DFT results

formula & symmetry & case & method & remark & result & measured \\
\hline
NaScZn4N4 & P2/m & - & r2SCAN+D3(BJ) & - & hole effective mass (harmonic mean over directions) 0.388 m_e; modulus of rigidity (Hill average) 88.14 GPa; E$_{Hill}$ 219.0 GPa; Poisson's ratio ν$_H$ in the Hill approximation 0.242; longitudinal sound speed in the polycrystalline material 6.722 km s⁻¹ & - \\
CaBi$_2$ & Cmcm, No. 63 & (001) face, 9.0 Å slab & rSCAN & - & WF 3.7 eV & - \\
orthorhombic SrHfO$_3$ & Pnma, No. 62 & neutral H interstitial, 40 atoms per supercell, pure elements as reference & SevenNet-0+D3(BJ) (machine-learned potential) & - & E$_f$ 1.8 eV & - \\
ScAlN$_2$ & R3m, No. 160 & (11$\bar{2}$0) face, 8.2 Å slab & HSE06 & - & computed band-gap energy 2.8 eV & - \\
Ni$_8$SnGeSi$_6$ & Amm2, No. 38 & - & MACE-MPA-0 (machine-learned potential) & doubtful: it relaxed to a cell whose proportions differ from the given one's by over 8% & bulk modulus K 158 GPa & - \\
L12 PdNi$_3$ & - & (111) face, 8.4 Å slab & AM05 & doubtful: it includes the strain energy of another functional's geometry & surface energy σ 2.3 J/m² & - \\
ZrSe2 & - & P substituting for Se in a sheet, 12.5% P & PBE+SOC & - & computed gap between the highest occupied and lowest unoccupied levels 0.000 eV & - \\
CoFe$_2$O$_4$ & Fd$\bar{3}$m, No. 227 & - & PBE+U & - & net magnetic moment μ 1.9 μ_B/atom & saturation moment per atom = 0.529 μB (spinel, 0 K) \\
NbTaC$_2$ & P4/mmm, No. 123 & (110) face, 4.5 Å slab & PBEsol & - & WF 3.3 eV & - \\
B1 InP & - & (001) face, 16.4 Å slab & r2SCAN & - & surface energy σ 0.5 J/m² & InP (F-43m): surface energy = 0.86 J/m² (single crystal, (110) face, indentation bend fracture) \\
Ca$_3$Ag$_3$P$_2$As & P$\bar{6}$2m, No. 189 & - & WC & - & cell volume per atom 20 Å³/atom & - \\
AuAg$_9$InSn & Pm, No. 6 & Mg-on-Ag substitution (next to 8 Ag, 2 Au and 2 Sn), 1 of 18 replaced & PBEsol & - & substitutional energy -0.7 eV & - \\